Experimentally, GaSe (R3m) has a highest zone-centre phonon of 307.4 cm⁻¹ (γ, single crystal, 298 K, A1 mode, Raman scattering). According to rev-vdW-DF2, 3R-GaSe (remark: without LO-TO splitting) has a highest zone-center phonon frequency of 297 cm-1.